Computed values

PET-OMat-S (machine-learned potential) gives tetragonal AlNi3Pt4 (I4/mmm) a volume per atom of 13.5 A^3/atom.
DFT-PBEsol gives Hf3Co2Cu (P4/mmm) (remark: without LO-TO splitting) a highest phonon wavenumber at q = 0 (without LO–TO splitting) of 186 cm^-1.